| crystal | space group | case | theory | remark | result |
|---|---|---|---|---|---|
| LuAuGe | P63mc | - | r2SCAN meta-GGA | doubtful: the average over energy may be far from the value at the Fermi level itself, and can even change the other way | electronic DOS in a window of about ±0.2 eV centered on the Fermi energy 0.192 states/eV per atom |
| HfSnSe4 | Cmmm | - | DFT (PBEsol) | - | calculated band gap E_g 0.00 eV |
| Al3As2Sb | Imm2 | - | N12 | - | bulk modulus K 67 GPa |
| Br1 Mg1 N1 Sr1 | R3̄m | - | DFT (PBEsol) | - | lowest zone-centre optic mode frequency (negative when imaginary) 38.25 cm-1; average ε_∞ 5.444; isotropically averaged refractive index n(λ → ∞) 2.333; birefringence (n_e − n_o) -0.034 |
| Ag2 Br2 Cl4 In1 Li1 | P1 | - | DFT (PBEsol) | without LO-TO splitting | highest phonon wavenumber at q = 0 (without LO–TO splitting) 255 cm-1 |
| Ca3Mg3La4 | P2/m | - | DFT (PBEsol) | doubtful: the cells may differ in a second way, such as a distortion that only some of them made, so their differences needn't come from the stated change | ρ 3.875 g cm⁻³; average nearest-neighbour interatomic distance 3.388 angstrom; mean Ca–neighbor distance (12 nearest neighbors) 3.609 angstrom; mean Mg–neighbor distance (12 nearest neighbors) 3.575 angstrom |
| Y2AuPd | Fm-3m | - | LDA+SOC | doubtful: it includes the strain energy of another functional's geometry | enthalpy of formation -0.85 eV per atom |
| LiNi₂Au₉ intermetallic | P3̄m1 | - | r2SCAN meta-GGA | - | lowest zone-centre optic mode frequency (negative when imaginary) 35.67 cm-1 |
| gallium scandium nitride (GaSc₄N₅) | I4/m | - | AK13 | - | average ε_∞ 8.966; isotropically averaged refractive index n(λ → ∞) 2.994 |
| YNi₃Al₂ intermetallic | Cmmm | on the lattice of YNi3Ga2 | HISS | - | calculated band gap E_g 0.00 eV |
| Zr2SnS5Se | P3m1 | at 2 GPa | HSE06+D3(BJ) | - | V/N 20.9 A^3/atom |
| Zn2SSe | R3m | - | AFQMC | - | cohesive energy E_c 3.049 eV per atom |
| silver lithium magnesium oxide (AgLiMgO₂) | C2/m | - | HSE06 hybrid DFT | - | average of the 18 shortest interatomic distances from the Ag site 2.883 angstrom |
| TaVMoP3 | Cm | - | PET-MAD-S 1.6 (machine-learned potential) | - | bulk modulus K 185 GPa |
| HfSnS2Se2 | P-3m1 | -1% biaxial strain in the (0001) plane | PBE0 | - | calculated band gap E_g 1.36 eV |
| As1 S1 Si1 | P1̄ | - | r²SCAN+D3(BJ) | without LO-TO splitting | highest phonon wavenumber at q = 0 (without LO–TO splitting) 544 cm-1 |